Computed values

Compound, Symmetry, Case, Theory, Remark, Calculated band gap Eg [eV], observed
Al5CoPd4, "P4/mmm, no. 123", "(110) facet, 4.2 Å thick", r2SCAN, -, 0.00, -
O5PbTi2, "Pmmn, no. 59", "(100) facet, 9.3 Å thick", WC, -, 2.66, -
As3MoNb, "C2/m, no. 12", -, HLE17, -, 0.00, -
InSc2Se, "R-3m, no. 166", "(11-20) facet, 3.6 Å thick", PBEsol, -, 0.00, -
tetragonal scheelite BVO, -, -, HSE06, -, 3.41, -
Ca2InZn3, "Cm, no. 8", "(010) facet, 6.8 Å thick", r2SCAN+D3(BJ)-ATM, -, 0.00, -
Hf2Zr2CN, Cmmm, "(100) surface, 3.8 Å film", r2SCAN, -, 0.00, -
TiSi2-type titanium digermanide, -, "(001) facet, 4.4 Å thick", LDA, -, 0.00, "bulk TiGe2 (Fddd): band gap = 0 eV (metallic, no gap)"
RhTi2W, -, "(110)-oriented film, about 9 Å thick, with zirconium in place of the outermost titanium", PBEsol+DMFT, -, 0.00, -
Fe2MnNi, "R-3m, no. 166", -, HSE06, -, 0.00, -
Ga2TeS, C2/m, "sheet, 1 layer", HSE06+D3, -, 2.19, -
ClF3PdRb2, "Amm2, no. 38", -, HSE06, -, 3.72, -
CGe2Si2, "Cm, no. 8", "(010) facet, 5.4 Å thick", HSE06, -, 0.00, -
Pt2PuSi2, "P4/nmm, no. 129", "(100) facet, 8.4 Å thick", r2SCAN, not the ground state, 0.00, -
HfO6SiSn2, "R3, no. 146", "atomically thin sheet, 1L nanosheet", rVV10, -, 3.53, -
InNZr2, "R-3m, no. 166", "(11-20) facet, 9.8 Å thick", HSE06, -, 0.00, -